Calculated properties

Bi3 cluster on Rh(111), lowest-energy flat-lying configuration
functional: PBEsol
min. d(Bi–Bi), intracluster: 3.52 Å
d_min to surface Rh: 2.63 Å
net Bader charge of the cluster: 1.22 e
Hirshfeld net spin population N↑ − N↓ of the cluster: 0.0 μB
cluster–support adhesion energy, E_adh (gas-phase cluster fixed in the adsorbed geometry as reference, positive for binding): 12.17 eV